DFT results

r²SCAN gives Ti4Cu3O12 (No. 204) an abs. cross section per particle volume (small sphere in water, 400–700 nm) of 8.2 μm²/μm³ and an abs. cross section per particle volume (small sphere in water, 700–1350 nm) of 2.4 μm²/μm³.
r2SCAN shifted to the HSE06 gap predicts that Au2ZnO4 (No. 88) has a n_o(589 nm) of 2.77 and a refractive index along the c axis at 589 nm of 2.91.
r²SCAN predicts that InSr2 (No. 62) has a mean Bader charge on strontium atoms of 1.20 e and a mean Bader charge on indium atoms of -2.40 e.
r²SCAN predicts that Nb6Mo5Al (Immm) has a heat of formation of -0.16 eV atom⁻¹.
r²SCAN predicts that TiZnIn (P63/mmc) has a B_0 of 96 GPa.
r²SCAN gives Ba3In2PuO9 (P-3m1) a heat of formation of -2.65 eV atom⁻¹.
r²SCAN predicts that ZnRuNiGe (No. 47) has a hyperbolic spectral bandwidth Δ(ħω) of 0.00 eV and an interband ε_2 averaged over 800–2500 nm of 24.
r²SCAN predicts that Mg3Pd4Au (Pmmm) has a density of states at the Fermi level with spin-orbit coupling of 0.22 per eV per atom.